Simulation summary

chlorine-terminated silicon (111) surface (one Cl per topmost atom) after replacing 7.8 chlorine atoms per square nanometer with fluorine, recoil ejection of SiF from the surface, SiF group with 3 Si–Si bonds to the solid and its Si at 1.61 Å below the outermost atom, launched as a whole along the outward normal, 1.15 nm² surface cell, T = 0 K | r2SCAN molecular dynamics (remark: not checked against measurements) | estimated residual outward kinetic energy of SiF after escape, for a recoil energy of 7.584 eV: 0.35 eV | estimated residual outward kinetic energy of SiF after escape, for a recoil energy of 8.812 eV: 1.76 eV